Formula & Space group & Case & Method & Result \\
\hline
Fe$_{2}$Co & Fmmm & - & r2SCAN & calculated energy gap 0.00 eV \\
HfWPd$_{2}$Si$_{2}$ & Pmn2$_{1}$ & - & HSE12 & calculated energy gap 0.00 eV \\
antifluorite Na$_{2}$Se & - & P substituting for Se (PSe), 1 out of 8 & r2SCAN & calculated largest gap near E$_{F}$ 1.876 eV; calculated energy separation between the highest filled and lowest empty states 0.000 eV \\
Zr$_{3}$TaSe$_{7}$Te & Cm & neutral Te self-interstitial (Te$_{i}$), calculated in a cell of 36 atoms & r²SCAN+D3(BJ) & electronic density of states near the Fermi level (within about 0.4 eV) 0.262 states/eV per atom \\